Relaxed structures from a DFT study of Li on Ga's site in Ga3AlP4 (P-43m)

They can include metastable forms and reference structures, such as a clean host or a free molecule. Learned potentials proposed many of the starting structures, and made any amorphous part.

A periodic cell (Al6Ga17LiP24, charge -2), relaxed in r2SCAN:
48
Lattice="-5.4595 -5.4595 5.4595 -5.4595 5.4595 5.4595 -5.4595 0 -10.9189" pbc="T T T"
P -6.819 -1.361 -9.555
Ga -8.169 0 -8.136
P -9.563 -1.378 -6.81
P -6.811 1.352 -6.829
Al -5.507 0.004 -5.47
Ga -8.164 2.673 -5.484
Ga -8.211 -2.785 -5.436
P -9.564 -4.104 -4.088
P -6.833 -1.377 -4.084
P -9.556 1.362 -4.09
P -4.092 1.359 -4.104
Li -10.916 -2.719 -2.73
Ga -5.476 -2.725 -2.718
Ga -8.21 -0.019 -2.694
Ga -2.728 0.011 -2.73
Ga -10.917 2.719 -2.73
P -6.839 -4.098 -1.365
P -15 -1.374 -1.374
P -9.554 -1.357 -1.357
P -4.097 -1.36 -1.359
P -12.277 1.362 -1.369
P -6.81 1.377 -1.368
P -9.556 4.099 -1.363
Ga -8.211 -2.686 -0.02
Al -16.327 0.004 0.013
Al -10.883 -0.015 -0.02
Al -5.453 0.015 0.011
Ga -8.194 2.733 -0.006
P -12.273 -1.377 1.35
P -6.817 -1.36 1.375
P -9.562 1.38 1.376
P -4.076 1.362 1.366
P -6.818 4.099 1.36
Ga -10.912 -2.724 2.713
Ga -5.462 -2.726 2.746
Ga -13.666 0.001 2.676
Ga -8.187 0.014 2.73
Ga -5.438 2.736 2.719
P -6.822 -4.101 4.105
P -9.558 -1.359 4.086
P -6.81 1.381 4.082
Ga -8.162 -2.686 5.479
Al -10.923 0.015 5.45
Al -5.49 -0.015 5.48
Ga -8.18 2.733 5.464
P -6.819 -1.358 6.817
P -9.563 1.376 6.827
Ga -8.162 -0.02 8.152

A periodic cell (Al6Ga17LiP24, atomic moments summing to 1 μB), relaxed in r2SCAN with forces of up to 0.16 eV/Å left:
48
Lattice="-5.4595 -5.4595 5.4595 -5.4595 5.4595 5.4595 -5.4595 0 -10.9189" pbc="T T T"
P -6.814 -1.352 -9.552
Ga -8.176 0.005 -8.171
P -6.877 1.365 -6.786
Ga -8.181 -2.762 -5.466
Al -10.893 -0.01 -5.456
Al -5.469 0.018 -5.479
Ga -8.198 2.716 -5.451
Al -10.89 -5.434 -5.438
P -9.519 -4.076 -4.111
P -6.814 -1.375 -4.112
P -9.562 1.368 -4.079
P -4.089 1.352 -4.093
Ga -8.168 -0.003 -2.755
Li -10.917 -2.751 -2.73
Ga -5.465 -2.73 -2.727
Ga -2.725 -0.009 -2.729
Ga -10.917 2.74 -2.728
Ga -5.45 2.72 -2.74
P -4.093 -1.372 -1.365
P -12.269 1.367 -1.383
P -6.818 1.369 -1.365
P -9.551 4.107 -1.372
P -9.468 -1.296 -1.29
Ga -8.175 -2.757 0.006
Al -10.939 -0.001 0.004
Al -5.456 -0.003 -0.003
Ga -8.194 2.734 -0.011
P -12.28 -1.379 1.371
P -6.818 -1.361 1.37
P -9.551 1.366 1.363
P -4.1 1.352 1.367
P -6.82 4.086 1.366
Ga -5.463 -2.737 2.736
Ga -13.659 0.014 2.697
Ga -8.188 0 2.729
Ga -5.452 2.726 2.729
P -6.82 -4.104 4.095
P -9.559 -1.361 4.09
P -4.091 -1.381 4.093
P -12.276 1.352 4.09
P -6.821 1.359 4.101
P -4.104 4.087 4.106
Ga -8.197 -2.755 5.451
Al -10.921 -0.001 5.462
Ga -8.177 2.736 5.468
P -6.909 -1.304 6.764
P -9.556 1.373 6.821
Ga -8.207 0.003 8.206

A periodic cell (Al6Ga17LiP24, charge +2), relaxed in r2SCAN with forces of up to 0.23 eV/Å left:
48
Lattice="-5.4595 -5.4595 5.4595 -5.4595 5.4595 5.4595 -5.4595 0 -10.9189" pbc="T T T"
Ga -8.149 0.026 -8.188
P -9.45 3.999 -6.851
P -6.848 1.349 -6.801
Al -5.461 0.031 -5.492
Ga -8.265 2.499 -5.365
Ga -8.4 -2.536 -5.259
P -12.055 -1.461 -4.134
P -6.739 -1.352 -4.1
P -12.275 4.053 -4.07
P -9.636 1.29 -3.994
P -10.324 -2.757 -3.341
Ga -8.088 0.011 -2.757
Ga -2.689 -0.05 -2.795
Ga -13.596 0.023 -2.743
Ga -10.982 2.676 -2.652
Li -12.109 -1.765 -1.553
P -9.527 -1.481 -1.606
P -4.045 -1.406 -1.423
P -6.756 1.36 -1.387
P -9.562 4.057 -1.36
P -12.408 1.391 -1.221
Ga -8.178 -2.805 -0.098
Al -5.404 -0.038 -0.057
Al -10.88 0.016 -0.046
Ga -8.117 2.698 -0.018
P -9.492 -4.132 1.312
P -12.209 -1.485 1.267
P -6.793 -1.421 1.258
P -9.472 1.293 1.304
P -4.037 1.322 1.31
P -6.755 4.074 1.322
Ga -10.844 2.689 2.649
Ga -10.803 -2.79 2.713
Ga -5.408 -2.76 2.65
Ga -8.104 -0.06 2.678
Ga -5.407 2.674 2.65
Ga -13.332 -0.355 2.935
P -6.771 -4.115 4.033
P -4.097 -1.347 3.997
P -12.202 1.325 4.033
P -6.783 1.354 4.032
P -9.447 -1.406 4.072
Al -5.655 5.147 5.185
Al -10.83 -0.056 5.419
Al -5.413 0.013 5.374
Ga -8.145 2.7 5.398
Ga -8.105 -2.79 5.46
P -9.476 1.32 6.772

A periodic cell (Al6Ga17LiP24, charge +2, atomic moments summing to 0.9 μB), relaxed in r2SCAN with forces of up to 0.20 eV/Å left:
48
Lattice="-5.4595 -5.4595 5.4595 -5.4595 5.4595 5.4595 -5.4595 0 -10.9189" pbc="T T T"
Ga -8.109 -0.002 -8.234
P -6.718 1.388 -6.906
P -9.472 4.009 -6.85
Ga -8.163 -2.645 -5.495
Al -10.861 -0.034 -5.512
Al -5.391 0.001 -5.505
Al -10.855 5.314 -5.475
Ga -8.199 2.559 -5.415
P -12.155 -1.437 -4.083
P -6.761 -1.372 -4.13
P -9.561 1.282 -4.067
P -12.242 4.029 -4.092
P -10.583 -2.759 -3.086
Ga -8.123 -0.036 -2.763
Ga -2.645 -0.059 -2.739
Ga -10.918 2.668 -2.714
Ga -5.37 2.655 -2.738
Li -12.221 -1.582 -1.528
P -9.573 -1.458 -1.505
P -4.045 -1.405 -1.405
P -6.775 1.317 -1.388
P -9.541 4.025 -1.38
P -12.308 1.309 -1.342
Ga -8.166 -2.827 -0.077
Al -5.409 -0.053 -0.035
Al -10.852 0.012 0.021
Ga -8.109 2.698 -0.029
P -9.473 -4.151 1.348
P -12.205 -1.469 1.293
P -6.803 -1.43 1.283
P -9.469 1.329 1.335
P -4.044 1.316 1.331
P -6.756 4.064 1.332
Ga -5.427 -2.769 2.669
Ga -13.599 -0.187 2.678
Ga -8.126 -0.069 2.687
Ga -10.861 2.695 2.678
Ga -5.421 2.668 2.682
P -4.063 -1.373 4.017
P -12.283 1.307 3.967
P -6.704 -4.141 4.108
P -9.469 -1.418 4.076
P -6.78 1.311 4.056
Ga -8.118 -2.811 5.446
Al -10.893 -0.056 5.373
Ga -8.132 2.698 5.393
P -9.537 1.341 6.729
Ga -8.236 0.028 8.121

A periodic cell (Al6Ga17LiP24, charge +4), relaxed in r2SCAN:
48
Lattice="-5.4595 -5.4595 5.4595 -5.4595 5.4595 5.4595 -5.4595 0 -10.9189" pbc="T T T"
P -6.791 -1.31 -9.51
Ga -8.242 -0.038 -8.119
P -6.737 1.461 -6.874
P -9.543 -1.34 -6.749
Al -5.374 0.067 -5.464
Ga -8.139 2.809 -5.451
Ga -8.195 -2.651 -5.389
Al -10.869 0.016 -5.388
Li -12.276 -4.042 -4.051
P -6.756 -1.316 -4.084
P -9.535 1.434 -4.064
P -9.633 -3.996 -3.992
P -12.195 -1.422 -3.991
Ga -7.86 0.341 -2.945
Ga -5.37 -2.64 -2.673
Ga -13.603 0.021 -2.676
Ga -2.682 0.019 -2.668
Ga -10.875 2.827 -2.672
P -10.826 -2.613 -2.606
P -6.766 -4.033 -1.358
P -14.951 -1.35 -1.358
P -4.031 -1.325 -1.306
P -12.276 1.439 -1.337
P -6.755 1.44 -1.278
P -9.504 4.135 -1.31
Al -16.319 -0.043 -0.045
Al -5.389 0.021 0.032
Ga -8.138 2.813 0.047
Ga -7.88 -2.934 0.321
Al -11.135 0.327 0.319
P -9.553 -4.041 1.435
P -12.29 -1.316 1.439
P -6.746 -1.294 1.447
P -9.452 1.429 1.424
P -4.071 1.405 1.412
P -6.781 4.143 1.418
Ga -5.39 -2.728 2.791
Ga -10.864 -2.635 2.801
Ga -13.666 0.073 2.825
Ga -8.122 0.052 2.803
Ga -5.448 2.748 2.78
P -6.794 -4.05 4.147
P -9.527 -1.262 4.125
P -6.775 1.384 4.18
Ga -8.25 -2.659 5.424
Al -10.877 0.053 5.531
Ga -8.142 2.762 5.506
P -9.482 1.394 6.873

A periodic cell (Al6Ga17LiP24, charge -1, atomic moments summing to 0.5 μB), relaxed in r2SCAN with forces of up to 0.18 eV/Å left:
48
Lattice="-5.4595 -5.4595 5.4595 -5.4595 5.4595 5.4595 -5.4595 0 -10.9189" pbc="T T T"
Ga -8.174 0.001 -8.15
P -6.827 1.346 -6.805
Ga -8.221 -2.783 -5.459
Al -5.504 -0.011 -5.476
Ga -8.191 2.674 -5.486
P -9.549 -4.097 -4.084
P -6.832 -1.398 -4.11
P -4.104 1.337 -4.1
P -9.584 1.36 -4.107
Li -10.979 -2.758 -2.764
Ga -8.195 -0.01 -2.773
Ga -5.459 2.72 -2.751
Ga -5.48 -2.743 -2.728
Ga -2.729 -0.01 -2.731
Ga -10.933 2.72 -2.74
P -4.107 -1.374 -1.373
P -12.307 1.362 -1.395
P -6.832 1.357 -1.376
P -9.567 4.088 -1.374
P -9.494 -1.305 -1.307
Ga -8.198 -2.766 -0.011
Al -16.348 0.011 0.016
Al -10.969 -0.009 -0.016
Al -5.462 -0.001 -0.002
Ga -8.207 2.723 -0.019
P -9.574 1.355 1.348
P -6.828 4.085 1.348
P -12.299 -1.399 1.352
P -6.84 -1.367 1.359
P -1.372 -1.363 1.357
P -4.09 1.352 1.357
Ga -5.474 -2.737 2.735
Ga -13.675 -0.014 2.677
Ga -8.206 0.001 2.723
Ga -5.449 2.729 2.71
P -6.833 -4.103 4.098
P -9.567 -1.377 4.08
P -4.12 -1.378 4.094
P -12.294 1.335 4.078
P -6.827 1.375 4.065
P -4.098 4.086 4.084
Al -10.925 -0.005 5.446
Ga -8.167 -2.702 5.48
Al -5.506 -0.012 5.454
Ga -8.19 2.725 5.454
P -6.833 -1.333 6.814
P -9.579 1.375 6.813
Ga -8.2 -0.016 8.145

A periodic cell (Al6Ga17LiP24, charge +1, atomic moments summing to 0.5 μB), relaxed in r2SCAN:
48
Lattice="-5.4595 -5.4595 5.4595 -5.4595 5.4595 5.4595 -5.4595 0 -10.9189" pbc="T T T"
Ga -8.087 -0.053 -8.272
P -9.471 -1.411 -6.892
P -6.719 1.396 -6.896
Ga -8.345 -2.996 -5.469
Al -10.828 -0.079 -5.511
Al -5.384 -0.087 -5.491
Ga -8.2 2.612 -5.41
P -6.859 -1.489 -4.211
P -12.097 4.137 -4.156
P -12.195 -1.456 -4.055
P -9.54 1.277 -4.09
P -4.017 1.268 -4.102
P -10.825 -2.847 -2.836
Ga -8.133 -0.104 -2.802
Ga -5.394 2.65 -2.767
Ga -2.584 -0.046 -2.7
Ga -10.9 2.693 -2.736
P -9.604 -1.473 -1.45
P -14.936 -1.386 -1.365
Li -12.314 -1.417 -1.423
P -4.033 -1.402 -1.411
P -12.257 1.287 -1.418
P -6.787 1.282 -1.407
P -9.502 4.04 -1.425
Ga -8.161 -2.871 -0.086
Ga -8.111 2.707 -0.056
Al -5.402 -0.058 -0.035
Al -10.835 0.031 0.036
Al -15.87 0.152 0.237
P -12.219 -1.43 1.309
P -6.815 -1.436 1.273
P -4.036 1.314 1.342
P -9.461 1.357 1.346
P -6.736 4.059 1.327
Ga -13.868 -0.029 2.38
Ga -5.43 -2.752 2.681
Ga -8.133 -0.068 2.686
Ga -10.904 2.705 2.681
Ga -5.395 2.688 2.717
P -12.357 1.264 3.889
P -9.476 -1.436 4.068
P -6.763 1.295 4.072
P -6.596 -4.164 4.181
Al -10.914 -0.035 5.328
Ga -8.098 -2.84 5.424
Ga -8.067 2.753 5.406
P -9.54 1.381 6.693
Ga -8.247 0.037 8.066

A periodic cell (Al6Ga17LiP24, charge +1, atomic moments summing to 1.6 μB), relaxed in r2SCAN with forces of up to 0.12 eV/Å left:
48
Lattice="-5.4595 -5.4595 5.4595 -5.4595 5.4595 5.4595 -5.4595 0 -10.9189" pbc="T T T"
P -6.948 1.25 -6.706
Ga -8.165 -2.711 -5.476
Al -10.908 0.01 -5.458
Al -5.409 -0.008 -5.438
Ga -8.217 2.753 -5.432
P -9.461 -4.165 -4.172
P -6.817 -1.36 -4.095
P -9.562 1.365 -4.076
Li -10.955 -2.799 -2.706
Ga -8.172 0.009 -2.736
Ga -2.725 -0.004 -2.732
Ga -10.918 2.745 -2.727
P -15.015 -1.356 -1.361
P -4.092 -1.359 -1.367
P -12.275 1.369 -1.376
P -6.813 1.375 -1.367
P -9.54 4.092 -1.364
P -9.501 -1.324 -1.333
Ga -8.176 -2.732 -0.002
Al -10.921 0.008 -0.007
Al -5.458 0.002 -0.006
Al -0.033 0.005 -0.009
Ga -8.176 2.729 -0.002
P -9.536 -4.08 1.373
P -12.268 -1.367 1.361
P -6.816 -1.353 1.368
P -1.369 -1.368 1.362
P -9.542 1.371 1.36
P -4.103 1.373 1.36
P -6.818 4.098 1.365
Ga -10.906 -2.73 2.732
Ga -5.463 -2.734 2.722
Ga -8.183 0.006 2.725
Ga -2.753 -0.017 2.696
Ga -10.907 2.726 2.732
Ga -5.463 2.732 2.726
Ga -13.626 -0.007 2.752
P -6.831 -4.084 4.084
P -4.106 -1.37 4.099
P -9.552 -1.35 4.084
P -12.267 1.37 4.097
P -6.825 1.369 4.096
Ga -8.193 -2.734 5.45
Al -10.913 -0.001 5.461
Ga -8.191 2.728 5.455
P -6.876 -1.316 6.779
P -9.556 1.374 6.819
Ga -8.196 0.012 8.195

A periodic cell (Al6Ga17LiP24, charge +3, atomic moments summing to 0.4 μB), relaxed in r2SCAN with forces of up to 0.10 eV/Å left:
48
Lattice="-5.4595 -5.4595 5.4595 -5.4595 5.4595 5.4595 -5.4595 0 -10.9189" pbc="T T T"
P -6.787 -1.314 -9.504
Ga -8.244 -0.048 -8.108
P -6.743 1.447 -6.869
P -9.531 -1.36 -6.732
Ga -8.149 -2.683 -5.383
Al -10.859 0.019 -5.382
Al -5.374 0.07 -5.443
Ga -8.121 2.803 -5.421
P -6.763 -1.31 -4.066
Li -12.31 -4.035 -4.049
P -9.624 -4.011 -4.002
P -12.208 -1.419 -4.006
P -9.523 1.424 -4.045
Ga -7.94 0.256 -2.82
Ga -5.395 -2.664 -2.678
Ga -13.582 0.032 -2.664
Ga -2.695 0.041 -2.68
Ga -10.876 2.807 -2.66
P -10.833 -2.626 -2.622
P -6.81 -3.992 -1.332
P -14.939 -1.353 -1.347
P -4.042 -1.321 -1.316
P -12.218 1.39 -1.303
P -6.75 1.448 -1.261
P -9.5 4.136 -1.307
Al -16.317 -0.043 -0.042
Al -5.394 0.023 0.048
Ga -8.137 2.81 0.07
Ga -8.055 -2.716 0.182
Al -10.883 0.119 0.151
P -9.542 -4.015 1.42
P -12.257 -1.294 1.418
P -9.465 1.434 1.434
P -4.065 1.41 1.417
P -6.778 4.157 1.427
P -6.749 -1.292 1.457
Ga -10.889 -2.651 2.782
Ga -5.402 -2.724 2.782
Ga -13.64 0.075 2.819
Ga -8.12 0.068 2.797
Ga -5.444 2.758 2.785
P -6.799 -4.047 4.15
P -9.556 -1.244 4.117
P -6.769 1.391 4.188
Ga -8.265 -2.639 5.41
Al -10.905 0.088 5.53
Ga -8.148 2.774 5.504
P -9.478 1.396 6.879

A periodic cell (Al6Ga17LiP24, charge +2), relaxed in r2SCAN with forces of up to 0.17 eV/Å left:
48
Lattice="-5.4595 -5.4595 5.4595 -5.4595 5.4595 5.4595 -5.4595 0 -10.9189" pbc="T T T"
P -6.779 -1.328 -9.495
Ga -8.246 -0.064 -8.098
P -6.755 1.426 -6.874
P -9.512 -1.398 -6.725
Ga -8.087 -2.723 -5.378
Al -10.826 0.008 -5.366
Al -5.367 0.084 -5.418
Ga -8.105 2.78 -5.375
P -9.623 -4.035 -4.021
P -12.217 -1.432 -4.022
P -6.774 -1.298 -4.03
P -9.49 1.37 -3.982
P -10.861 -2.666 -2.656
Ga -5.413 -2.694 -2.683
Ga -2.72 0.088 -2.723
Ga -13.559 0.033 -2.647
Ga -8.056 0.083 -2.588
Ga -10.863 2.782 -2.643
P -6.897 -3.881 -1.286
P -14.925 -1.368 -1.328
P -4.044 -1.308 -1.338
P -12.123 1.307 -1.268
P -9.486 4.145 -1.305
P -6.745 1.441 -1.241
Ga -8.339 -2.297 -0.054
Al -16.321 -0.052 -0.047
Al -10.6 -0.084 0.041
Al -5.395 0.019 0.069
Ga -8.129 2.81 0.089
P -9.515 -3.929 1.35
P -12.206 -1.276 1.391
P -6.767 -1.299 1.442
P -9.459 1.425 1.439
P -4.06 1.409 1.424
Li -1.429 1.409 1.385
P -6.773 4.178 1.431
Ga -10.906 -2.678 2.766
Ga -5.426 -2.72 2.766
Ga -13.597 0.095 2.824
Ga -8.097 0.074 2.801
Ga -5.441 2.766 2.789
P -6.814 -4.045 4.15
P -9.593 -1.219 4.113
P -6.747 1.388 4.208
Ga -8.292 -2.618 5.4
Al -10.953 0.149 5.516
Ga -8.149 2.784 5.497
P -9.474 1.396 6.884

A periodic cell (Al6Ga17LiP24, charge +2, atomic moments summing to 0.8 μB), relaxed in r2SCAN:
48
Lattice="-5.4595 -5.4595 5.4595 -5.4595 5.4595 5.4595 -5.4595 0 -10.9189" pbc="T T T"
P -6.778 -1.307 -9.499
Ga -8.22 -0.028 -8.093
P -6.706 1.489 -6.884
P -9.512 -1.365 -6.731
Al -5.383 0.079 -5.459
Ga -8.096 -2.704 -5.4
Al -10.838 0.055 -5.4
Ga -8.1 2.8 -5.427
P -6.751 -1.297 -4.101
P -9.488 1.431 -4.073
Li -12.269 -3.971 -4
P -9.597 -3.974 -3.994
P -12.172 -1.377 -4.011
Ga -5.414 -2.658 -2.711
Ga -13.571 0.044 -2.67
Ga -8.173 -0.004 -2.734
Ga -2.7 0.033 -2.673
Ga -10.852 2.786 -2.686
Ga -5.487 2.774 -2.651
P -10.719 -2.476 -2.626
P -6.831 -3.965 -1.324
P -14.929 -1.334 -1.342
P -4.059 -1.325 -1.315
P -12.174 1.355 -1.312
P -6.828 1.372 -1.307
P -9.505 4.135 -1.31
Al -16.304 -0.023 -0.021
Al -5.419 0.046 0.033
Al -10.833 -0.002 0.118
Ga -8.141 2.775 0.053
Ga -8.088 -2.713 0.227
P -12.274 -1.288 1.44
P -9.487 1.414 1.423
P -4.062 1.414 1.417
P -6.79 4.153 1.414
P -9.563 -4.031 1.45
P -6.75 -1.279 1.467
Ga -5.395 -2.715 2.785
Ga -13.649 0.08 2.827
Ga -8.139 0.077 2.8
Ga -5.437 2.78 2.78
P -9.573 -1.254 4.123
P -6.794 -4.043 4.156
P -6.772 1.407 4.174
Ga -8.255 -2.63 5.424
Al -10.918 0.102 5.527
Ga -8.146 2.791 5.503
P -9.477 1.404 6.875

A periodic cell (Al12Ga35LiP48, charge -2), relaxed in r2SCAN:
96
Lattice="5.4595 10.9189 5.4595 5.4595 5.4595 -10.9189 -5.4595 10.9189 -5.4595" pbc="T T T"
Ga 2.729 10.916 -13.635
Ga 0.002 13.659 -13.648
Ga 2.709 21.814 -13.606
P 1.363 15.026 -12.287
P 4.078 17.736 -12.286
Ga 2.76 8.229 -10.887
Al 5.416 10.885 -10.898
Ga -2.729 13.648 -10.914
Ga 2.716 13.641 -10.932
Al -0.051 16.384 -10.937
Al 5.443 16.374 -10.93
Ga 2.701 19.151 -10.95
Al 5.457 21.833 -10.917
P 1.357 12.285 -9.559
P 4.09 15.004 -9.557
P 1.359 17.738 -9.576
P 6.812 17.728 -9.554
P 4.099 20.466 -9.551
P 4.104 9.55 -9.546
P -1.365 15 -9.538
Ga 0.022 8.177 -8.188
Li 5.463 8.165 -8.187
Ga -2.715 10.918 -8.183
Ga 2.75 10.889 -8.236
Ga 0 13.634 -8.199
Ga 5.456 13.625 -8.191
Ga 2.719 16.379 -8.203
Ga 8.199 16.379 -8.178
Ga 5.46 19.113 -8.188
Ga 2.731 21.838 -8.195
Ga 2.749 5.469 -8.136
P 4.089 6.81 -6.813
P 1.382 9.543 -6.826
P 6.818 9.558 -6.832
P -1.337 12.276 -6.83
P 4.094 12.262 -6.824
P 1.364 15.005 -6.832
P 6.824 15.003 -6.827
P 4.103 17.727 -6.829
P 9.559 17.732 -6.804
P 1.362 20.465 -6.83
P 6.819 20.462 -6.827
P 4.098 23.198 -6.822
Ga 2.744 8.127 -5.476
Ga -2.724 8.189 -5.457
Al 0.01 10.894 -5.471
Al 5.501 10.889 -5.479
Ga 2.732 13.63 -5.47
Al -0.01 16.352 -5.459
Ga 2.738 19.098 -5.468
Al 5.465 21.829 -5.46
Al -0.001 5.45 -5.445
Al -5.407 10.921 -5.442
Ga -2.746 13.588 -5.446
Ga 8.202 13.645 -5.448
Al 5.473 16.372 -5.448
P 1.348 6.817 -4.078
P -1.347 9.542 -4.095
P 4.089 9.547 -4.11
P -4.091 12.271 -4.11
P 1.359 12.276 -4.098
P 6.812 12.29 -4.088
P -1.381 15.006 -4.099
P 4.091 15.003 -4.095
P 9.555 15.024 -4.093
P 1.361 17.733 -4.112
P 6.838 17.732 -4.096
P 4.098 20.462 -4.095
Ga -2.751 10.931 -2.783
Ga 0 2.718 -2.709
Ga 2.717 5.443 -2.726
Ga -0.01 8.175 -2.731
Ga 5.455 8.178 -2.748
Ga 2.728 10.899 -2.738
Ga -0.02 13.637 -2.733
Ga 5.457 13.64 -2.716
Ga 2.73 16.376 -2.732
Ga 0.011 19.1 -2.733
P 1.366 4.085 -1.352
P -1.36 6.825 -1.363
P 4.098 6.814 -1.366
P 1.357 9.546 -1.366
P 4.084 12.271 -1.362
P 1.361 15.008 -1.37
P 6.804 15.001 -1.356
P -1.35 17.748 -1.37
P 4.098 17.735 -1.362
P 1.373 20.459 -1.386
Ga 2.719 8.171 0.001
Al 5.459 10.908 0
Ga 2.721 13.638 0.006
P 1.361 6.806 1.359
P 4.092 9.545 1.361
P 6.822 12.275 1.364
P 4.089 15.002 1.371
P 1.365 17.738 1.365

A periodic cell (Al12Ga35LiP48, atomic moments summing to 1.1 μB), relaxed in r2SCAN:
96
Lattice="5.4595 10.9189 5.4595 5.4595 5.4595 -10.9189 -5.4595 10.9189 -5.4595" pbc="T T T"
Ga -0.002 13.663 -13.652
Ga 2.724 10.928 -13.647
P 1.368 15.022 -12.289
Ga 2.749 8.243 -10.902
Al 5.414 10.899 -10.897
Ga 2.724 13.654 -10.926
Al -0.012 16.381 -10.92
Ga 2.74 19.122 -10.913
P 1.357 12.29 -9.561
P 6.814 12.275 -9.555
P 4.095 15.013 -9.556
P 1.364 17.743 -9.556
P 4.1 9.541 -9.539
P -1.372 15.003 -9.542
P 4.111 20.476 -9.537
Ga 2.733 5.478 -8.185
Ga 0.002 8.193 -8.19
Li 5.451 8.163 -8.195
Ga 2.744 10.907 -8.24
Ga 8.173 10.905 -8.186
Ga 5.46 13.647 -8.189
Ga 0.004 13.651 -8.193
Ga 2.73 16.384 -8.193
Ga 8.195 16.389 -8.18
Ga 5.467 19.111 -8.181
Ga 2.724 21.841 -8.194
P 4.051 6.783 -6.769
P 1.37 9.558 -6.835
P 6.874 9.565 -6.782
P -1.359 12.277 -6.834
P 4.093 12.274 -6.835
P 1.37 15.014 -6.828
P 6.823 15.019 -6.826
P 4.096 17.742 -6.823
P 9.554 17.753 -6.814
P 1.361 20.471 -6.83
P 6.818 20.478 -6.829
P 4.091 23.21 -6.831
Ga -2.733 8.195 -5.463
Ga 2.722 8.186 -5.464
Al 0.003 10.915 -5.466
Al 5.459 10.9 -5.48
Ga -2.735 13.642 -5.463
Ga 2.734 13.64 -5.469
Ga 8.186 13.652 -5.464
Al 0 16.372 -5.46
Al 5.465 16.386 -5.455
Ga 2.73 19.112 -5.462
Al 5.456 21.844 -5.467
Al -5.447 10.941 -5.448
P 1.351 6.815 -4.09
P -1.349 9.538 -4.099
P 4.089 9.552 -4.097
P -4.045 12.258 -4.119
P 1.365 12.281 -4.101
P 6.818 12.284 -4.103
P -1.367 15.012 -4.099
P 4.093 15.014 -4.101
P 9.551 15.02 -4.1
P 1.366 17.742 -4.103
P 6.829 17.754 -4.1
P 4.094 20.476 -4.098
Ga -2.725 10.929 -2.751
Ga 0 2.732 -2.724
Ga 2.724 5.459 -2.727
Ga -0.001 8.188 -2.723
Ga 5.454 8.185 -2.734
Ga 2.729 10.917 -2.733
Ga -0.003 13.646 -2.733
Ga 5.449 13.644 -2.734
Ga 2.727 16.379 -2.731
Ga -0.001 19.107 -2.736
Ga 2.726 21.843 -2.735
P 1.355 4.098 -1.357
P -1.364 6.825 -1.364
P 4.093 6.819 -1.361
P 1.366 9.553 -1.361
P -1.358 12.28 -1.362
P 4.089 12.28 -1.361
P 1.362 15.012 -1.369
P 6.812 15.008 -1.372
P -1.363 17.745 -1.366
P 4.093 17.742 -1.369
P 1.36 20.473 -1.374
Ga 2.723 8.18 0.006
Al 0.002 10.92 0.001
Al 5.457 10.913 -0.004
Ga 2.727 13.651 0.001
Ga 8.186 13.653 -0.004
Al 0 16.378 -0.002
Al 5.451 16.376 -0.002
P 4.089 9.555 1.367
P 1.366 12.283 1.367
P 6.815 12.284 1.358
P 4.089 15.014 1.368
P 1.36 17.751 1.361

A periodic cell (Al12Ga35LiP48, charge +2), relaxed in r2SCAN:
96
Lattice="5.4595 10.9189 5.4595 5.4595 5.4595 -10.9189 -5.4595 10.9189 -5.4595" pbc="T T T"
P 1.238 17.765 -14.997
Ga 0.019 13.653 -13.638
Ga 2.721 16.427 -13.591
P 4.119 12.264 -12.257
P 1.379 15.013 -12.278
P 3.974 17.886 -12.242
P 4.13 23.221 -12.237
Ga 2.514 19.492 -11.026
Al 0.008 10.935 -10.894
Ga -2.703 13.644 -10.892
Ga 2.748 13.643 -10.906
Al 0.05 16.413 -10.938
Al 5.393 16.432 -10.949
Li 3.983 6.809 -9.604
P 4.087 9.438 -9.561
P 4.1 15.015 -9.555
P -1.343 15.053 -9.575
P 1.374 17.836 -9.625
P 4.091 20.502 -9.551
P 6.824 12.228 -9.507
P 1.403 12.267 -9.531
P 5.463 8.229 -8.184
Ga -2.705 10.935 -8.205
Ga 5.446 13.625 -8.186
Ga 0.013 13.661 -8.184
Ga 2.711 16.413 -8.242
Ga 0.003 19.084 -8.186
Ga 5.421 19.083 -8.23
Ga 2.769 21.851 -8.159
Ga 2.765 10.9 -8.141
P 4.117 6.854 -6.946
P 6.765 20.525 -6.896
P 1.355 9.558 -6.826
P 4.228 12.16 -6.789
P -1.38 12.3 -6.804
P 1.391 14.997 -6.827
P 6.814 15.002 -6.838
P 4.079 17.738 -6.841
P 9.531 17.721 -6.84
P 1.367 20.475 -6.837
P 4.118 23.224 -6.801
Ga 8.057 19.143 -5.596
Ga 2.753 8.234 -5.477
Al 5.716 10.758 -5.479
Ga 2.776 13.587 -5.473
Ga -2.76 13.675 -5.451
Ga 8.178 13.656 -5.462
Al 0 16.354 -5.46
Al 5.431 16.353 -5.49
Ga 2.722 19.106 -5.473
Al -0.002 5.467 -5.446
Ga -2.694 8.184 -5.444
Al -0.006 10.927 -5.447
P 1.391 6.844 -4.121
P 4.168 9.546 -4.134
P -1.387 9.593 -4.071
P 1.37 12.276 -4.099
P 6.865 12.272 -4.091
P -1.383 14.984 -4.055
P 4.094 14.994 -4.107
P 9.554 15.022 -4.102
P 1.365 17.726 -4.111
P 6.796 17.731 -4.119
P 4.097 20.472 -4.106
Ga 2.756 10.907 -2.76
Ga 5.439 13.607 -2.758
Ga -0.001 19.09 -2.768
Ga -2.703 5.481 -2.741
Ga 2.744 5.474 -2.739
Ga 0.01 8.2 -2.723
Ga 0.002 13.619 -2.707
Ga 8.078 16.272 -2.698
Ga -2.637 16.422 -2.694
Ga 2.729 16.367 -2.739
Ga 5.45 19.113 -2.728
P 1.369 4.091 -1.391
P 4.095 6.813 -1.355
P 1.356 9.572 -1.368
P 4.095 12.266 -1.372
P 1.366 15.014 -1.371
P 4.104 17.733 -1.369
P 1.421 20.428 -1.413
P 6.784 14.958 -1.327
Al 0.032 21.733 -0.113
Al 0.034 5.417 0.009
Ga 2.721 8.176 -0.003
Al 5.466 10.908 -0.01
Ga 2.727 13.641 -0.015
Al 0.03 16.369 0.03
P 1.348 12.282 1.338
P 4.088 9.543 1.352
P 6.825 12.282 1.364
P 4.092 15.009 1.36
P 1.383 17.762 1.365
Ga 2.697 10.894 2.694
Ga 5.457 13.643 2.72
